Within r²SCAN, monoclinic CsKC₄N₆ (space group C2/c) is found to have a phonon free energy F_ph(50 K) of 104 meV per atom, a phonon free energy F_ph(100 K) of 100 meV per atom, a phonon free energy F_ph(200 K) of 83 meV per atom, a phonon free energy F_ph(298 K) of 59 meV per atom, a phonon free energy F_ph(600 K) of -47 meV per atom and a phonon free energy F_ph(1000 K) of -236 meV per atom.

ScRuSbO6 (space group P42nm) was studied in r²SCAN, where its phonon free energy F_ph(50 K) equals 73 meV per atom, its phonon free energy F_ph(100 K) equals 72 meV per atom, its phonon free energy F_ph(200 K) equals 66 meV per atom, its phonon free energy F_ph(298 K) equals 52 meV per atom, its phonon free energy F_ph(600 K) equals -23 meV per atom and its phonon free energy F_ph(1000 K) equals -178 meV per atom.

Within r²SCAN, orthorhombic CaScGaS₄ (space group Imma) is found to have a phonon free energy F_ph(50 K) of 40 meV per atom, a phonon free energy F_ph(100 K) of 38 meV per atom, a phonon free energy F_ph(200 K) of 24 meV per atom, a phonon free energy F_ph(298 K) of 0.0 meV per atom, a phonon free energy F_ph(600 K) of -115 meV per atom and a phonon free energy F_ph(1000 K) of -325 meV per atom.

Within r²SCAN, rhombohedral SrGe(BO₃)₂ (space group R3̄) is found to have a phonon free energy F_ph(50 K) of 100 meV per atom, a phonon free energy F_ph(100 K) of 99 meV per atom, a phonon free energy F_ph(200 K) of 93 meV per atom, a phonon free energy F_ph(298 K) of 80 meV per atom, a phonon free energy F_ph(600 K) of 13 meV per atom and a phonon free energy F_ph(1000 K) of -127 meV per atom.

Within r2SCAN+rVV10, trigonal WMoS₄ (space group P3̄m1) is found to have a phonon free energy F_ph(50 K) of 54 meV per atom, a phonon free energy F_ph(100 K) of 52 meV per atom, a phonon free energy F_ph(200 K) of 43 meV per atom, a phonon free energy F_ph(298 K) of 25 meV per atom, a phonon free energy F_ph(600 K) of -70 meV per atom and a phonon free energy F_ph(1000 K) of -252 meV per atom.

Within r2SCAN+U, tetragonal BaSr₄Fe₅O₁₅ (space group P4/mmm) is found to have a phonon free energy F_ph(50 K) of 51 meV per atom, a phonon free energy F_ph(100 K) of 50 meV per atom, a phonon free energy F_ph(200 K) of 39 meV per atom, a phonon free energy F_ph(298 K) of 20 meV per atom, a phonon free energy F_ph(600 K) of -78 meV per atom and a phonon free energy F_ph(1000 K) of -265 meV per atom.

Within r2SCAN+U, ZnMnO2 (space group I-42d) is found to have a phonon free energy F_ph(50 K) of 57 meV per atom, a phonon free energy F_ph(100 K) of 55 meV per atom, a phonon free energy F_ph(200 K) of 43 meV per atom, a phonon free energy F_ph(298 K) of 24 meV per atom, a phonon free energy F_ph(600 K) of -74 meV per atom and a phonon free energy F_ph(1000 K) of -260 meV per atom.

Within r2SCAN+rVV10, orthorhombic Sr₃CaSe₄ (space group Cmmm) is found to have a phonon free energy F_ph(50 K) of 23 meV per atom, a phonon free energy F_ph(100 K) of 18 meV per atom, a phonon free energy F_ph(200 K) of -5 meV per atom, a phonon free energy F_ph(298 K) of -40 meV per atom, a phonon free energy F_ph(600 K) of -191 meV per atom and a phonon free energy F_ph(1000 K) of -452 meV per atom.

Within r²SCAN, orthorhombic CaB₂S₄ (space group Cccm) is found to have a phonon free energy F_ph(50 K) of 66 meV per atom, a phonon free energy F_ph(100 K) of 65 meV per atom, a phonon free energy F_ph(200 K) of 55 meV per atom, a phonon free energy F_ph(298 K) of 38 meV per atom, a phonon free energy F_ph(600 K) of -49 meV per atom and a phonon free energy F_ph(1000 K) of -221 meV per atom.

Within r2SCAN+U, rhombohedral MgMnGa₂O₆ (space group R3) is found to have a phonon free energy F_ph(50 K) of 75 meV per atom, a phonon free energy F_ph(100 K) of 75 meV per atom, a phonon free energy F_ph(200 K) of 69 meV per atom, a phonon free energy F_ph(298 K) of 57 meV per atom, a phonon free energy F_ph(600 K) of -14 meV per atom and a phonon free energy F_ph(1000 K) of -164 meV per atom.

Within r²SCAN, Ca2ScAlS5 (space group Cmc21) is found to have a phonon free energy F_ph(50 K) of 42 meV per atom, a phonon free energy F_ph(100 K) of 39 meV per atom, a phonon free energy F_ph(200 K) of 25 meV per atom, a phonon free energy F_ph(298 K) of 2 meV per atom, a phonon free energy F_ph(600 K) of -112 meV per atom and a phonon free energy F_ph(1000 K) of -321 meV per atom.

BaAg2SnF8 (space group P2/m) was studied in r²SCAN, where its phonon free energy F_ph(50 K) equals 39 meV per atom, its phonon free energy F_ph(100 K) equals 35 meV per atom, its phonon free energy F_ph(200 K) equals 16 meV per atom, its phonon free energy F_ph(298 K) equals -13 meV per atom, its phonon free energy F_ph(600 K) equals -143 meV per atom and its phonon free energy F_ph(1000 K) equals -372 meV per atom.

Within r²SCAN, cubic Ca₂AuAs (space group Fm3̄m) is found to have a phonon free energy F_ph(50 K) of 20 meV per atom, a phonon free energy F_ph(100 K) of 13 meV per atom, a phonon free energy F_ph(200 K) of -14 meV per atom, a phonon free energy F_ph(298 K) of -54 meV per atom, a phonon free energy F_ph(600 K) of -218 meV per atom and a phonon free energy F_ph(1000 K) of -497 meV per atom.

Within r²SCAN, HfZrSi2O8 (space group I-4m2) is found to have a phonon free energy F_ph(50 K) of 88 meV per atom, a phonon free energy F_ph(100 K) of 88 meV per atom, a phonon free energy F_ph(200 K) of 82 meV per atom, a phonon free energy F_ph(298 K) of 70 meV per atom, a phonon free energy F_ph(600 K) of 1 meV per atom and a phonon free energy F_ph(1000 K) of -142 meV per atom.

tetragonal EuHCl (space group P4/nmm) was studied in r²SCAN, where its phonon free energy F_ph(50 K) equals 70 meV per atom, its phonon free energy F_ph(100 K) equals 66 meV per atom, its phonon free energy F_ph(200 K) equals 50 meV per atom, its phonon free energy F_ph(298 K) equals 25 meV per atom, its phonon free energy F_ph(600 K) equals -85 meV per atom and its phonon free energy F_ph(1000 K) equals -284 meV per atom.

Within r²SCAN, tetragonal Li₂CN₂ (space group I4/mmm) is found to have a phonon free energy F_ph(50 K) of 105 meV per atom, a phonon free energy F_ph(100 K) of 104 meV per atom, a phonon free energy F_ph(200 K) of 99 meV per atom, a phonon free energy F_ph(298 K) of 87 meV per atom, a phonon free energy F_ph(600 K) of 22 meV per atom and a phonon free energy F_ph(1000 K) of -116 meV per atom.